Task: estimate the DD-PBE0 on HSE06 geometries result for the Ir interstitial in quartz (silica) [#154] (charge 0, spin 1/2, about C1 symmetry, nucleus: Ir with 2 O at 1.97 to 2.11 Å and 1 Si at 2.25 Å, part of the defect and with the most spin) (remark: transition-metal guests' couplings missed their lab check; much of the isotropic part may be the PAW potential's error; the PAW potential made test molecules' isotropic parts too large; the orbital term is left out, and may be large; the isotropic part lacks core polarization).
Answer: Fermi contact hyperfine coupling of ¹⁹³Ir 296 MHz